Calculated properties

At the RPBE//rev-vdW-DF2 level, the MoO2(NH3)(ad) → MoO(NH2)(OH)(ad) step on the Mo/N termination of β-Mo2N(001) (remark: this method puts whole depositions too far uphill) shows a reaction energy at infinite separation of the adsorbed species of 0.52 eV.
According to ωB97M-V//ωB97X-D3(BJ), the gas-phase dissociative ionization e⁻ + CuCl(NH3) → Cu(NH3) + Cl⁺ + 2 e⁻ (remark: not checked against measurements) has a 0 K thermochemical limit for the reaction of 17.99 eV.
At the RPBE on r²SCAN geometries level, an extra Ru atom in amorphous Cu50Ta50 (relaxed from the largest voids, mean over sites) (remark: not checked against measurements; a learned potential made the glass; other atoms move most in some hops) shows an E_sol(TS) of the lowest-barrier hop, ref. bulk Ru of 1.04 eV.
According to RPBE, the point defect F_Al in cubic RuAl (Pm-3m, #221) (remark: not checked against measurements) has a formation energy relative to the most stable F site in the extreme Ru-rich limit, where a native defect has zero formation energy of 1.45 eV, a formation energy relative to the most stable F site in the extreme Al-rich limit, where a native defect has zero formation energy of 3.53 eV and a formation energy above that of the most favorable F site, for chemical potentials at the middle of their allowed range of 2.49 eV.
At the r²SCAN+rVV10 level, the reaction O-H* + Ru(EtCp)(dmpd) → O-Ru(dmpd)* + EtCpH (Ru(EtCp)(dmpd) = (2,4-dimethylpentadienyl)(ethylcyclopentadienyl)ruthenium) on β-phase Si3N4(0001) covered by 6.0 OH and 6.0 NH per nm² (simulation cell cross-section 1.50 nm²) (remark: the slab has a lower form) shows a length of the Ru-O bond created by the reaction, measured in the product of 1.96 Å.
According to CCSD(T)//PBE0-D3(BJ), the gas-phase reaction GaH2Cl → GaHCl + H (remark: not checked against measurements) has a bond dissociation energy at 298 K (as an enthalpy) of 333.5 kJ/mol.
At the B3LYP-D4/C-PCM level, the aqueous cleavage of the Si-O bond of Si(OH)3-OSi(OH)3 (a cluster model of SiO2) by acetic acid (3 further explicit waters, etchant at 1 mol/L, associative path) (remark: this method missed its lab check) shows a Gibbs energy change at 25 °C on going from the structure at the foot of the ωB97M-V barrier to the one at its top of 70.6 kJ/mol.
At the LDA level, a WSe2-MoSe2-WSe2 sandwich structure with AbA-BaB-AbA stacking order (bottom-up stacking notation, uppercase anions, strained into a commensurate 1×1 cell) (remark: not checked against measurements; the LDA lacks long-range dispersion) shows an interlayer adhesion energy per interface of 13.62 meV Å⁻².
According to scalar-relativistic MP2, the Ru–Os pair (neutral atoms, isolated) (lowest-lying state found, central collision (b = 0), energy in the centre-of-mass frame) (remark: not checked against measurements; lacks spin-orbit coupling, which matters here; far from CCSD(T), as second order isn't enough) has a minimum interatomic separation R_min in a collision at 1 eV of 1.642 Å, a minimum interatomic separation R_min in a collision at 3 eV of 1.605 Å and a minimum interatomic separation R_min in a collision at 10 eV of 1.514 Å.
At the RPBE//rev-vdW-DF2 level, the surface reaction SiHCl2* → SiCl2* + H* on the Si-terminated IrSi(011) surface (axes b < a < c) (remark: a lower path, on which other bonds change too, may exist) shows an intrinsic activation energy of the surface step, from the adsorbed reactant of 0.43 eV.
According to r²SCAN ΔSCF on r²SCAN+rVV10 geometries, a Cl atom (in Cl3MoO; bonded to Mo; Cl-Mo 2.25 Å) of reacted MoOCl4 (split into Cl3MoO (on O and Ti) and Cl (on Ti)) on clean (101)-oriented anatase-type TiO2 surface (areal coverage of 0.86 per square nanometer) (remark: not checked against measurements; other products may be lower) has a Cl 2p3/2 binding energy shift relative to Cl bonded to Mo in gas-phase MoOCl4 of -1.40 eV, a Cl 2p3/2 BE shift, initial-state part (reference: Cl bonded to Mo in gas-phase MoOCl4) of -0.11 eV and a final-state term of ΔBE(Cl 2p3/2) vs. gas-phase MoOCl4 (reference Cl bonded to Mo) of -1.29 eV.
At the HSE level, the point defect Ge_i in diamond cubic Si (Fd-3m, #227) (N↑ − N↓ equivalent to 0 μB at q = +2 and 1 μB at q = +1) (remark: one charge is never the lowest (negative U); such values missed their lab check) shows a reorganisation energy λ for q = +2, starting at the q = +1 equilibrium geometry of 0.23 eV, a dimensionless Huang–Rhys coupling constant S for the defect relaxing in charge state +2 from its charge +1 geometry of 17, an effective phonon energy at charge +2, +2/+1 configuration coordinate of 14 meV, an effective phonon energy at charge +1, +2/+1 configuration coordinate of 11 meV and a spectral width of the emission at T = 0 K (h⁺ capture, initial q = +1) of 0.15 eV.
According to LC-ωPBE-D3(BJ)/SMD//B3LYP-D4 with no outer waters, the half-reaction [SnF3(OH)2(H2O)]⁻(aq) + 2 H⁺(aq) + 2 e⁻ → [SnF3]⁻(aq) + 3 H2O (remark: the same calculation in ωB97M-V/SMD missed its lab check; the method's mean absolute error on like measurements is 0.44 V) has a standard reduction potential E° versus the standard hydrogen electrode of 0.28 V.
According to ωB97M-V with measured sublimation enthalpies and rev-vdW-DF2's formation energy of the solid, the reaction RhH(PF3)4(g) + SiCl4(g) + 3/2 H2(g) → RhSi(s) + 4 PF3(g) + 4 HCl(g) (remark: this method missed its lab check) has a reaction enthalpy ΔH at T = 298 K of 2.94 eV.
At the HISS level, oxygen vacancy near the Al2O3/Si(001) interface (Al2O3/Si(001) interface 1 (upper Si face), 6.7 Å into the a-Al2O3, site coordinated by 3 Al) (remark: one site in one model; a metastable level in HSE06; includes a wider rearrangement of the stack; not converged with the cell's size; a lower structure may be missing; the same calculation in HSE06 missed its lab check) shows a thermodynamic charge-state transition energy (+2/+1) from the top of the silicon valence band of 0.73 eV.
At the r²SCAN+rVV10 on rescaled rev-vdW-DF2 geometries level, Hf-substituted Ir(111) (one host atom replaced in the top layer) (remark: the same calculation in rev-vdW-DF2 missed its lab check on pure metals) shows a Hf_Ir defect formation energy with chemical potentials from solid Hf and solid Ir of -3.05 eV and a ΔE_seg (this site minus the equivalent site at 4.4 Å depth) of -0.36 eV.
At the ωB97M-V//PBE0-D3(BJ) level, the gas-phase reaction RhO2 → Rh + O2 (remark: not checked against measurements; unsure, as CCSD(T) disagrees; spin-contaminated; spin-orbit coupling is treated only roughly; a ground state's spin is unsure) shows a reaction enthalpy at 298 K of 244.9 kJ/mol.
At the r²SCAN level, a Zn atom (bonded to 4 O; 3.98 Å from the defect) at interstitial H (charge -1; as H on metal; nearest metals Ga at 1.6 Å, Zn at 1.9 Å, Ga at 2.5 Å, Zn at 3.2 Å and Zn at 3.5 Å) in amorphous In-Ga-Zn oxide (In:Ga:Zn = 1:3:6) (remark: not checked against measurements; a learned potential made the glass; usually not the lowest form at this charge; without the cell's charged background, about 0.2 eV higher per unit of positive charge; with the core hole its sign may differ) shows a Zn 1s XPS binding energy shift (initial-state approximation) referenced to the mean of all Zn sites in the defect-free film of -0.10 eV and an initial-state contribution to the Zn 1s binding energy shift, referenced to the same atom with no defect present of -0.01 eV.
At the detailed balance with unit sticking on optB88-vdW//rev-vdW-DF2 level, SiBr3CH3 adsorbed on Si-terminated tetragonal WSi2(112) (remark: the same calculation in rev-vdW-DF2 missed its lab check on binding energies) shows a log10 of the desorption rate constant in s⁻¹ at 200 °C of 10.7, a log10 of the desorption rate constant in s⁻¹ at 300 °C of 11.7 and a log10 of the desorption rate constant in s⁻¹ at 400 °C of 12.3.
According to ωB97X-D3(BJ), gaseous SiHCl2I⁺ (doublet, cation of: dichloroiodosilane) has a Si–H interatomic distance of 1.461 Å, a smallest silicon–chlorine internuclear separation (central atom to ligand) of 1.979 Å, a longest Si–Cl distance from the central atom to a ligand of 2.001 Å, a Si–I interatomic distance of 2.553 Å, a θ_Cl-Si-Cl of 116 degrees and a min ∠Cl-Si-H of 115 degrees.
According to RPBE//rev-vdW-DF2, the surface reaction SiHCl3* → SiCl3* + H* on the Si-terminated PtSi(011) surface (axes b < a < c) has an E_TS − E(gas-phase reactant) of 0.57 eV.
At the PBE0-D3(BJ) on r²SCAN+rVV10 geometries level, one HCl molecule in densified amorphous SiO2 network (remark: not checked against measurements; the glass is a bond-switching model; for the intact gas, which may also react with the glass; in some cells the top is approximate, as no saddle converged) shows a permeation energy barrier ΔE_perm (top of the easiest pathway through the glass, with the free gas as zero), median value for 5 cells of 2.23 eV and a migration barrier from the lowest-energy site to the highest saddle point on the most favorable path through the glass, median across 5 simulation cells of 2.21 eV.
At the RPBE//rev-vdW-DF2 level, Si-precovered Ru(0001) (15.7 Si per nm²) with adsorbed RuO (cell cross-section 1.02 nm^2) (remark: the same calculation in rev-vdW-DF2 missed its lab check on clean surfaces; the layer is metastable) shows an E_f [reference phases: Ru(s), H2O(g), H2(g)] of 0.05 eV and an E_ads − E_ads(clean surface), positive if weaker of -1.15 eV.
At the scalar-relativistic Hartree-Fock level, the As–Cs pair (neutral atoms, isolated) (lowest-energy state found, with respect to the isolated atoms) (remark: not checked against measurements) shows an interaction energy ΔE_int at 1.3 Å of 72.79 eV, an interaction energy ΔE_int at 1.4 Å of 50.84 eV, an interaction energy ΔE_int at 1.5 Å of 35.53 eV, an interaction energy ΔE_int at 1.6 Å of 24.89 eV, an interaction energy ΔE_int at 1.8 Å of 12.50 eV and an interaction energy ΔE_int at 2 Å of 6.668 eV.
At the RPBE//rev-vdW-DF2 level, Ti(NH)Br2(a) → TiNBr2(a) + H(a) on TiN(100)-N/Ti shows an intrinsic activation energy of the surface step, from the adsorbed reactant of 1.31 eV.
According to rev-vdW-DF2, the reaction Mo(CH3C(CH2)(CH3)N)((CH3)3CN)Cl2* → Mo((CH3)3CN)Cl2* + CH3C(CH2)(CH3)N* on Mo(110) (remark: the barrier may be far too high, as the path may not begin at the reactant's lowest pose; further bonds break past the saddle) has a transition-state Mo–N bond length for the bond being broken of 2.90 Å, a ν_imag of the transition state (magnitude, slab frozen) of 87 cm⁻¹, a net adsorbate charge at the transition state from Bader analysis of -2.63 e and a ZPE correction to E_a,fwd of -0.03 eV.
At the PW6B95-D3(BJ) on a saddle from the learned potential OrbMol-v2 level, the gas-phase oxidative addition of H2 to IrH(PF3)3 to form IrH3(PF3)3 (remark: not checked against measurements; DFT didn't confirm this saddle) shows a relative electronic energy of the singlet TS for step 1 of 2 (separated reactants taken as zero) of -2.4 kJ/mol and a relative electronic energy of the singlet TS for step 2 of 2 (separated reactants taken as zero) of -49.7 kJ/mol.
At the ωB97M(2)//PBE0-D3(BJ) level, the gas-phase reaction cyclo[CH2CH2CH2CH2CH2CH2] → cyclo[CH2CH2CH2CH2CH2CH] + H shows a reaction enthalpy at 298 K of 415.9 kJ/mol.
At the LDA level, cerium-doped HfO2 in the polar Pca2_1 phase, Ce on 6.25% of cation sites ((111)-oriented film at 0% epitaxial strain, biaxial, one Hf30Ce2O64 special quasirandom structure, uniform switching through the t-phase) (remark: not checked against measurements) shows a polarisation switching barrier of 64.6 meV per formula unit, an energy of the switched state referenced to the as-built state, dopants staying on the same sites of 3.1 meV per formula unit and a P_sp (half the switching charge along c) of 54.0 μC/cm2.
According to LDA on r²SCAN geometries, the I_1 stacking fault on (0001) in hexagonal Ti (P63/mmc, #194) (ε_xx = ε_yy = +2%, with x and y in the plane) (remark: not checked against measurements) has a fault energy per unit area of 202 mJ/m².
At the r²SCAN+rVV10//rev-vdW-DF2 level, the step in which adsorbed CH2CH(CH)O and adsorbed O react to give adsorbed CH2CH(C)O and adsorbed OH on Rh(211) (remark: not checked against measurements; the slab's lower magnetic state isn't used) shows a reaction energy at infinite separation of the adsorbed species of -0.58 eV.
According to HISS, titanium substituting for hafnium near the interface of amorphous HfO2 on amorphous SiO2 (interface 2, depth 0.4 Å into a-HfO2, 7 oxygen neighbors) (remark: one site in one model; a metastable level in HSE06; not converged with the cell's size; the same calculation in HSE06 missed its lab check) has an ε(-1/-2) − E_VBM, a-HfO2 of 5.18 eV.